Calculated properties

With PBEsol, we obtain for ZnSiPAs (Cc) a calculated band gap of 1.03 eV.

With evGW@r2SCAN, we obtain for Ge<sub>2</sub>S<sub>3</sub>H<sub>2</sub> (R-3) (+1.5% (0001) biaxial strain) a calculated band gap of 5.27 eV.